Calculated properties

compound & space group & theory & formation energy [eV/atom] \\
\hline
intermetallic NaBa$_{5}$Pd$_{2}$ & Immm & r²SCAN & -0.32 \\
zirconium zinc antimonide Zr$_{5}$ZnSb$_{2}$ & I4/mcm & r²SCAN & -0.67 \\